## 4H-silicon carbide (P6₃mc), zirconium replacing carbon, polytype 4H, site C(k), defect charge +2, Zr off-site after relaxation, defect density 1e20 cm^-3, scattering by free carriers excluded
r2SCAN + T-matrix and Boltzmann transport results
remark: this method missed its lab check on dopants that give free carriers
mean rate of pure mass-difference scattering of phonons by defects at 2 THz: 0.69 ns⁻¹
mean rate of pure mass-difference scattering of phonons by defects at 3 THz: 4.8 ns⁻¹
mean rate of pure mass-difference scattering of phonons by defects at 4 THz: 26 ns⁻¹
mean rate of pure mass-difference scattering of phonons by defects at 6 THz: 350 ns⁻¹
mean rate of pure mass-difference scattering of phonons by defects at 8 THz: 98 ns⁻¹
mean rate of pure mass-difference scattering of phonons by defects at 12 THz: 71 ns⁻¹

## beta-gallium(III) oxide (C2/m), silicon replacing gallium, q = +1 defects at 1x10^20 cm^-3 on fourfold (tetrahedral) Ga sites, ignoring scattering from mobile carriers
r2SCAN + T-matrix and Boltzmann transport results
remark: this method missed its lab check on dopants that give free carriers; the longest shear waves are probably too slow
mean rate of pure mass-difference scattering of phonons by defects at 1 THz: 0.027 ns⁻¹